| compound | symmetry | method | result |
|---|---|---|---|
| orthorhombic TiGe | No. 62 | r2SCAN | formation energy -0.63 eV/atom |
| double perovskite NbInBa2O6 | - | r²SCAN (on a learned potential's structures, which DFT didn't relax again where its forces were small, with any size correction from that potential's own relaxations) | migration barrier for interstitial Cu along the easiest path 0.977 eV |